First-principles data

* LaYZn₂In₂ (P-3m1): vdW-DF3-opt2 (remark: doubtful: it includes the strain energy of another functional's geometry) ΔEf -0.49 eV/atom
* Ca3IrNi6B2 (C2/m), C substituting for B, 1 in 6: BEEF-vdW density of electronic states g(E) within roughly 0.4 eV on either side of the Fermi level 0.501 states/eV per atom
* Mn₃Co₂ (100) (C2/m), film thickness 8.2 Å: GGA-PBEsol (remark: doubtful) work function 4.75 eV
* La₃Ir₃Ga₂ (Cmcm): PET-OMat-S (machine-learned potential) ΔEf -0.74 eV/atom